Q: What does transition-state theory on ωB97M-V//r²SCAN+rVV10 give for the reaction HfCp(NMe2)3 → HfCp(NMe2)3* (between the inhibitors; HfCp(NMe2)3 = (cyclopentadienyl)tris(dimethylamido)hafnium) at a full inhibitor layer of 1,3-dimethylimidazol-2-ylidene (bound by IMe + H* → C5H9N2*; 0.8 per nm²) on a-HfO2 (6.7 OH/nm²) (A = 1.19 nm², P = 10 Pa) (remark: not checked against measurements; from a constrained structure, not a true saddle; one patch of a glass that a learned potential made; the product can fall back, so it assumes a further step that takes 1 s; the top may be a constrained point on the way into the layer; with estimated vibrations)?
A: The log10 of the net rate per site in s⁻¹, ignoring competing reactions (150 °C) is 3.9, the log10 of the net rate per site in s⁻¹, ignoring competing reactions (250 °C) is -0.3 and the log10 of the net rate per site in s⁻¹, ignoring competing reactions (350 °C) is -3.5.